Calculated properties

crystal & symmetry & system & theory & calculated smallest valence-to-conduction band gap at the same k-point [eV] & experiment \\
\hline
ordered In0.5Sc0.5N & P-4m2 & - & HSE06 hybrid DFT & 3.030 & - \\
CuAu-ordered GaAlN2 & P-4m2 & - & HSE06@PBE & 4.167 & - \\
ZnKP & P6_3/mmc & - & HSE06 hybrid DFT & 1.741 & - \\
rocksalt SrO & Fm-3m & +1% biaxial strain in the (111) plane & GW (G0W0@PBE) & 5.006 & unstrained SrO (NaCl type, Fm-3m): smallest direct gap = 5.79 eV (single crystal, 2 K, direct gap at X point) \\
ScAlN2 & R-3m & - & GGA-PBEsol & 2.523 & - \\
AlGaSc2N4 & R3m & - & GGA-PBEsol & 1.388 & - \\
2H-YCuO2 & P63/mmc & - & GW (G0W0@PBE) & 3.745 & - \\
w-AlN & - & -2.25% uniaxial strain along [11-20], other dimensions held & HSE06 hybrid DFT & 5.813 & unstrained AlN (2H, P63mc): band gap = 6.2 eV (300 K) \\
Li2SiN2 & I4/mmm & - & GW (G0W0@PBE) & 3.195 & - \\
MoSi2-type Al2Os & - & +0.5% biaxial strain in the (110) plane & GGA-PBEsol & 1.235 & - \\
AlGa2P2As & Cm & - & HSE06@PBE & 2.346 & - \\
CoZrSb & F-43m & on the lattice of TiCoSb & revTPSS & 1.815 & - \\
Cd2SSe & P3m1 & - & revTPSS & 0.958 & - \\
zincblende CdTe & - & at 8 GPa & HSE06 hybrid DFT & 2.036 & CdTe (β, F-43m) at ambient pressure: band gap = 1.44 eV (300 K) \\
AlBAs2 & P-4m2 & - & GGA-PBEsol & 0.580 & - \\
rock-salt NaF & Fm-3m & - & GW (G0W0@PBE) & 10.71 & band gap = 11.5 eV (approximate) \\